Calculated properties

| Crystal | Symmetry | Theory | Volume [Å³/atom] |
|---|---|---|---|
| orthorhombic Al3N2Sb | Immm, no. 71 | DFT-r2SCAN | 15 |